tetragonal Li2BaZrO4 (space group No. 121)
functional: rSCAN
calculated E_g^dir: 4.901 eV

Mn2RhB2 (space group Cmmm), +3% shear strain between [010] and [001]
functional: r2SCAN
density of states within about 0.2 eV of the Fermi energy: 0.370 states/eV per atom
spin polarisation near the Fermi level: 23.54 %
largest local magnetic moment (spin contribution): 3.088 μB
energy relative to the unstrained structure: 4.493 meV atom⁻¹
shear stress: 4.789 GPa

trigonal Hg3Zn3S5Se (space group No. 156)
functional: PET-OMAD-S (machine-learned potential)
lowest zone-center optical phonon frequency (negative if imaginary): 21.36 1/cm
lattice thermal conductivity (κ_xx + κ_yy + κ_zz)/3 at room temperature: 1.688 W/m-K
κ_lat ⊥ c at room temperature: 2.018 W/m-K
κ_L along the c axis at room temperature: 1.026 W/m-K
isotropic average of the lattice thermal conductivity tensor at room temperature in the absence of isotopic disorder: 1.714 W/m-K

orthorhombic TiMo2TaSi4 (space group No. 25)
functional: HISS
calculated band-gap energy: 0.00 eV

trigonal As3AlN3P (space group No. 156)
functional: MACE-MPA-0 (machine-learned potential)
remark: without LO-TO splitting
ω_max(Γ): 526 1/cm

tetragonal Mg2HfZr7Zn2 (space group No. 107), uniaxial [001] strain of +2%
functional: HSE06
density of states within about 0.4 eV of the Fermi energy: 0.610 states/eV per atom
energy relative to the unstrained structure: 1.355 meV atom⁻¹
uniaxial stress (+ tensile, − compressive): 0.792 GPa

rhombohedral Mg2Cd3S3Te2 (space group No. 160)
functional: r2SCAN
hole eff. mass (directional harmonic avg.): 0.366 mₑ

rhombohedral Zn2Ga2O5 (space group No. 160), ε_biax = +1.5% in the (10-10) plane
functional: MACE-MPA-0 (machine-learned potential)
volume: 11.6 Å3/atom